Simulation summary

| compound | theory | remark | energy of the substitutional Y above the most stable state of Y there [eV] | energy of the pair of substitutional Y and a vacancy on Ru sites above the most stable state of Y there [eV] |
|---|---|---|---|---|
| Y diffusion in bulk hcp Ru | r2SCAN | this method missed its lab check | 0.00 | 1.98 |